DFT results

rVV10 predicts that S substituting for I in Zr2IBr5 (Amm2) (1 in 4) has a substitution energy of -0.52 eV. SOGGA11 gives O substituting for N in YTaN2 (R-3m) (1 in 14) a substitution energy of -0.82 eV. HSE06+D3(BJ) predicts that the Bi_Te defect (6-fold site) in As2Te3 (P-1, no. 2) (site fraction 1/21) has a substitution energy of 0.86 eV. DFT (LDA) gives the Hg_Al defect (site 2 of 3) in Al3B5P5As3 (P3m1, no. 156) (site fraction 1/9) (remark: doubtful: it includes the strain energy of another functional's geometry) a substitution energy of 1.50 eV. r2SCAN+D3(BJ) gives the Ga_Ag defect in wurtz-stannite Ag2CdGeS4 (site fraction 1/8) (remark: doubtful: it includes the strain energy of another functional's geometry) a substitution energy of 0.61 eV. DFT (r2SCAN) gives S substituting for As (site 3 of 4) in In2Al5P3As4 (R3m) (1 in 12) a substitution energy of 0.55 eV. DFT (r2SCAN) predicts that the B_P defect in SrPdP (I41md, no. 109) (site fraction 1/10) has a substitution energy of 2.67 eV. DFT (r2SCAN) gives the Nb_V defect (6-fold site) in V7Ni6 (R-3m, no. 166) (site fraction 1/28) a substitution energy of 0.69 eV. rVV10 gives the Sb_V defect (next to 1 S and 5 Se) in Mo2V2S5Se3 (Pm, no. 6) (site fraction 1/4) a substitution energy of 4.39 eV. rVV10 predicts that the P_Te defect (site 1 of 4) in Sn5Te7 (P-3m1, no. 164) (site fraction 1/21) has a substitution energy of 0.98 eV. hybrid DFT (HSE06) predicts that the N_C defect (site 2 of 2) in Zr5C3Sn2 (C2/m, no. 12) (site fraction 1/9) (remark: doubtful: it includes the strain energy of another functional's geometry) has a substitution energy of -1.43 eV. SG4 predicts that the Pb_Li defect in LiCuAl2Se4 (I-4, no. 82) (site fraction 1/8) (remark: doubtful) has a substitution energy of 3.74 eV. MS1 predicts that the C_P defect in CsRbCd2P2 (P-3m1, no. 164) (site fraction 1/8) (remark: doubtful: it includes the strain energy of another functional's geometry) has a substitution energy of 4.77 eV. hybrid DFT (HSE06) gives the Br_Pt defect in pyrite PtN2 (site fraction 1/8) (remark: doubtful: it includes the strain energy of another functional's geometry) a substitution energy of 7.92 eV. hybrid DFT (HSE06) gives the Al_Ge defect in Sc4Rh7Ge6 (Im-3m, no. 229) (site fraction 1/12) a substitution energy of 0.18 eV. DFT (PBEsol) gives the Al_Ga defect in Ga2Te5 (I4/m, no. 87) (site fraction 1/16) a substitution energy of -0.26 eV.